First-principles data

| Crystal | Symmetry | Theory | Remark | Total magnetic moment per atom [μB/atom] |
|---|---|---|---|---|
| Pb7Bi4Se13 | No. 12 | r2SCAN+rVV10 | - | 0.00 |
| CaLa2In3 | P-3m1 | r2SCAN+rVV10 | - | 0.00 |
| NdZnIn | No. 194 | r2SCAN | 4f moments left out | 0.00 |
| CsPN2 | Cmce | r2SCAN | - | 0.00 |